Simulation summary

r2SCAN meta-GGA run on non-crystalline In–Ga–Zn oxide with [In]:[Ga]:[Zn] = 2:3:1, Ga atom (bonded to 4 O at 1.81 to 1.87 Å), quenched structure 8, no defects (remark: such values missed their lab check; a learned potential made the glass) finished: quadrupole coupling C_Q of ⁷¹Ga = -11.0 MHz, field-gradient asymmetry η = 0.21
HSE06 on r²SCAN geometries run on amorphous In-Ga-O with In:Ga = 1:5, Ga atom (bonded to 4 O; 2.68 Å from the defect) at interstitial H (charge -1; as H on metal; nearest metals Ga at 1.5 Å, Ga at 2.7 Å, Ga at 2.9 Å, In at 3.2 Å and Ga at 3.3 Å) (remark: such values missed their lab check; a learned potential made the glass; usually not the lowest form at this charge; includes a lasting rearrangement of the glass) finished: quadrupole coupling C_Q of ⁷¹Ga = -22.3 MHz
HSE06 on r²SCAN geometries run on amorphous Ga-Zn-O with Ga:Zn = 2:1, Ga atom (bonded to 4 O; 3.98 Å from the defect) at interstitial H (charge -1; as a hydroxyl; nearest metals Ga at 2.4 Å, Zn at 2.5 Å, Zn at 2.7 Å, Ga at 3.2 Å and Ga at 3.2 Å) (remark: such values missed their lab check; a learned potential made the glass; metals trap two of the electrons) finished: quadrupole coupling C_Q of ⁷¹Ga = -8.4 MHz
HSE06 on r²SCAN geometries run on amorphous Ga2O3, Ga atom (bonded to 4 O at 1.81 to 1.90 Å), defect-free, quenched sample 7 (remark: such values missed their lab check; a learned potential made the glass) finished: quadrupole coupling C_Q of ⁷¹Ga = 15.9 MHz